DFT results

Compound	System	Method	Remark	ΔBE(O 1s) relative to the O mean in the defect-free film [eV]
amorphous InGaZnO4 of low density (4.75 g/cm³)	O atom (neighbours Zn at 1.98 Å (which has 4 O), Zn at 1.98 Å (4 O), In at 2.05 Å (4 O); 2.66 Å from the defect) at interstitial H (charge -1; as H on metal; nearest metals Ga at 1.6 Å, In at 2.3 Å, Zn at 2.7 Å, Ga at 3.0 Å and Ga at 3.0 Å)	LAK ΔSCF on r2SCAN geometries	not checked against measurements; a learned potential made the glass; usually not the lowest form at this charge; includes a lasting rearrangement of the glass; without the cell's charged background, about 0.2 eV higher per unit of positive charge	-0.90